{"formula": "NbSeS", "sg": "P-3m1, trigonal", "case": "SL with (m, n) = (2, 2)", "xc": "r²SCAN+D3(BJ)", "calculated density [g/cm3]": 5.493, "⟨d_NN⟩ [Å]": 2.514, "lattice parameter a [Å]": 3.425, "c [Å]": 12.14, "mean Se–neighbor distance (3 nearest neighbors) [Å]": 2.597, "mean S–neighbor distance (3 nearest neighbors) [Å]": 2.472}
{"formula": "Y4AgAuMg2", "sg": "P4/nmm, tetragonal", "case": "SL with (m, n) = (2, 2)", "xc": "r2SCAN meta-GGA", "calculated density [g/cm3]": 5.856, "⟨d_NN⟩ [Å]": 3.187, "lattice parameter a [Å]": 5.232, "c [Å]": 14.69, "mean Au–neighbor distance (8 nearest neighbors) [Å]": 3.183, "mean Ag–neighbor distance (8 nearest neighbors) [Å]": 3.210}
{"formula": "Cr3Mo3Si2", "sg": "R-3", "case": "2 + 2 superlattice", "xc": "r2SCAN meta-GGA", "calculated density [g/cm3]": 7.988, "⟨d_NN⟩ [Å]": 2.363, "lattice parameter a [Å]": 6.660, "c [Å]": 16.24, "mean Cr–neighbor distance (14 nearest neighbors) [Å]": 2.715, "mean Mo–neighbor distance (14 nearest neighbors) [Å]": 2.751}
{"formula": "Zr4Co4NiPd", "sg": "Pmmn", "case": "2 + 2 superlattice", "xc": "r2SCAN meta-GGA", "calculated density [g/cm3]": 8.248, "⟨d_NN⟩ [Å]": 2.412, "lattice parameter a [Å]": 4.070, "unit-cell edge length b [Å]": 5.137, "c [Å]": 14.75, "mean Ni–neighbor distance (4 nearest neighbors) [Å]": 2.493}
{"formula": "HfNbCSe", "sg": "P-6m2, hexagonal", "xc": "r2SCAN meta-GGA", "calculated density [g/cm3]": 9.866, "⟨d_NN⟩ [Å]": 2.381, "lattice parameter a [Å]": 3.415, "c [Å]": 12.08, "mean Se–neighbor distance (6 nearest neighbors) [Å]": 2.748}
{"formula": "ZrTiMn2Co2", "sg": "P-4m2", "case": "2 + 2 superlattice", "xc": "GGA-PBEsol", "calculated density [g/cm3]": 7.919, "⟨d_NN⟩ [Å]": 2.508, "lattice parameter a [Å]": 4.771, "c [Å]": 6.760, "mean Mn–neighbor distance (6 nearest neighbors) [Å]": 2.386, "mean Co–neighbor distance (6 nearest neighbors) [Å]": 2.388}
{"formula": "GdAsO4", "sg": "I4_1/amd, tetragonal", "experiment": "a = 7.138, c = 6.353 Å (zircon)", "xc": "GGA-PBEsol", "calculated density [g/cm3]": 6.092, "⟨d_NN⟩ [Å]": 1.803, "lattice parameter a [Å]": 7.138, "c [Å]": 6.338, "mean As–neighbor distance (4 nearest neighbors) [Å]": 1.699}
{"formula": "NbMoAs4", "sg": "P2/c, monoclinic", "case": "SL with (m, n) = (2, 2)", "xc": "r2SCAN meta-GGA", "calculated density [g/cm3]": 7.669, "⟨d_NN⟩ [Å]": 2.567, "lattice parameter a [Å]": 7.728, "unit-cell edge length b [Å]": 6.817, "c [Å]": 9.220, "β angle of the conventional unit cell [°]": 119.4}
{"formula": "V4PdIn", "sg": "Cmmm, orthorhombic", "xc": "r2SCAN meta-GGA", "calculated density [g/cm3]": 7.969, "⟨d_NN⟩ [Å]": 2.559, "lattice parameter a [Å]": 3.170, "unit-cell edge length b [Å]": 13.17, "c [Å]": 4.243, "mean V–neighbor distance (14 nearest neighbors) [Å]": 2.830}
{"formula": "Y4PdPtAl2", "sg": "Pmm2, orthorhombic", "case": "SL with (m, n) = (2, 2)", "xc": "r2SCAN meta-GGA", "calculated density [g/cm3]": 6.253, "⟨d_NN⟩ [Å]": 2.862, "lattice parameter a [Å]": 3.877, "unit-cell edge length b [Å]": 4.403, "c [Å]": 22.13, "mean Pt–neighbor distance (2 nearest neighbors) [Å]": 2.674}
{"formula": "PbSiGe6C2", "sg": "Pmm2", "case": "2 + 2 superlattice", "xc": "r2SCAN meta-GGA", "calculated density [g/cm3]": 6.197, "⟨d_NN⟩ [Å]": 2.221, "lattice parameter a [Å]": 3.425, "unit-cell edge length b [Å]": 20.84, "c [Å]": 5.218, "mean Si–neighbor distance (4 nearest neighbors) [Å]": 2.323}
{"formula": "SrGeO3", "sg": "Pm-3m, cubic", "experiment": "SrGeO3 (triclinic, P-1): density = 4.47 g/cm³ (direct density measurement)", "xc": "HSE06 hybrid DFT", "calculated density [g/cm3]": 6.319, "⟨d_NN⟩ [Å]": 2.056, "lattice parameter a [Å]": 3.797, "mean Sr–neighbor distance (12 nearest neighbors) [Å]": 2.685}
{"formula": "BaSrZr2As4", "sg": "P-3m1, trigonal", "case": "SL with (m, n) = (2, 2)", "xc": "r2SCAN meta-GGA", "calculated density [g/cm3]": 5.674, "⟨d_NN⟩ [Å]": 2.875, "lattice parameter a [Å]": 4.061, "c [Å]": 28.98, "mean Ba–neighbor distance (6 nearest neighbors) [Å]": 3.234, "mean Sr–neighbor distance (6 nearest neighbors) [Å]": 3.107}
{"formula": "Mo2RuPtSi2", "sg": "Pmc21", "case": "1 + 1 superlattice", "xc": "r2SCAN meta-GGA", "calculated density [g/cm3]": 10.64, "⟨d_NN⟩ [Å]": 2.416, "lattice parameter a [Å]": 3.859, "unit-cell edge length b [Å]": 7.127, "c [Å]": 6.174, "mean Ru–neighbor distance (4 nearest neighbors) [Å]": 2.377}
{"formula": "AgCuAuBr4", "sg": "I-4, tetragonal", "xc": "r2SCAN meta-GGA", "calculated density [g/cm3]": 5.896, "⟨d_NN⟩ [Å]": 2.477, "lattice parameter a [Å]": 5.920, "c [Å]": 11.06, "mean Br–neighbor distance (3 nearest neighbors) [Å]": 2.572}
{"formula": "Nb2IrPtSi2", "sg": "P2_1/c, monoclinic", "case": "SL with (m, n) = (2, 2)", "xc": "r2SCAN meta-GGA", "calculated density [g/cm3]": 11.64, "⟨d_NN⟩ [Å]": 2.490, "lattice parameter a [Å]": 7.577, "unit-cell edge length b [Å]": 7.340, "c [Å]": 6.459, "β angle of the conventional unit cell [°]": 90.09}
{"formula": "Sb2As5P5", "sg": "Pm", "case": "1 + 1 superlattice", "xc": "GGA-PBEsol", "calculated density [g/cm3]": 5.154, "⟨d_NN⟩ [Å]": 2.417, "lattice parameter a [Å]": 5.604, "unit-cell edge length b [Å]": 3.742, "c [Å]": 11.90, "β angle of the conventional unit cell [°]": 94.02}
{"formula": "Hf6PtPd", "sg": "Pm-3, cubic", "xc": "r2SCAN meta-GGA", "calculated density [g/cm3]": 14.53, "⟨d_NN⟩ [Å]": 2.760, "lattice parameter a [Å]": 5.393, "mean Hf–neighbor distance (14 nearest neighbors) [Å]": 3.134}
{"formula": "VFe2NiPt", "sg": "P2/c", "case": "2 + 2 superlattice", "xc": "GGA-PBEsol", "remark": "doubtful", "calculated density [g/cm3]": 11.43, "⟨d_NN⟩ [Å]": 2.463, "lattice parameter a [Å]": 5.790, "unit-cell edge length b [Å]": 7.170, "c [Å]": 8.146, "β angle of the conventional unit cell [°]": 134.3}
{"formula": "Ca2AuO3", "sg": "C2/m", "xc": "r2SCAN meta-GGA", "calculated density [g/cm3]": 6.491, "⟨d_NN⟩ [Å]": 2.173, "lattice parameter a [Å]": 10.31, "unit-cell edge length b [Å]": 4.693, "c [Å]": 3.484, "β angle of the conventional unit cell [°]": 99.20}
{"formula": "Zr4CoRh", "sg": "P4/mmm, tetragonal", "case": "SL with (m, n) = (1, 1)", "xc": "r2SCAN meta-GGA", "calculated density [g/cm3]": 7.664, "⟨d_NN⟩ [Å]": 2.826, "lattice parameter a [Å]": 3.274, "c [Å]": 10.65, "mean Rh–neighbor distance (8 nearest neighbors) [Å]": 2.839, "mean Co–neighbor distance (8 nearest neighbors) [Å]": 2.812}
{"formula": "Ti2Al3Pt3", "sg": "R-3m, rhombohedral", "case": "SL with (m, n) = (2, 2)", "xc": "r2SCAN meta-GGA", "calculated density [g/cm3]": 10.38, "⟨d_NN⟩ [Å]": 2.650, "lattice parameter a [Å]": 5.569, "c [Å]": 27.23, "mean Al–neighbor distance (12 nearest neighbors) [Å]": 2.795, "mean Pt–neighbor distance (12 nearest neighbors) [Å]": 2.779}
{"formula": "Ti3V3MoFe", "sg": "R-3", "case": "2 + 2 superlattice", "xc": "r2SCAN meta-GGA", "calculated density [g/cm3]": 6.487, "⟨d_NN⟩ [Å]": 2.408, "lattice parameter a [Å]": 7.018, "c [Å]": 16.14, "mean V–neighbor distance (14 nearest neighbors) [Å]": 2.816, "mean Ti–neighbor distance (14 nearest neighbors) [Å]": 2.842}
{"formula": "ScInTe2", "sg": "P-6m2, hexagonal", "case": "SL with (m, n) = (2, 2)", "xc": "r2SCAN meta-GGA", "calculated density [g/cm3]": 5.319, "⟨d_NN⟩ [Å]": 2.986, "lattice parameter a [Å]": 4.213, "c [Å]": 16.86, "mean Sc–neighbor distance (6 nearest neighbors) [Å]": 2.965, "mean In–neighbor distance (6 nearest neighbors) [Å]": 3.525}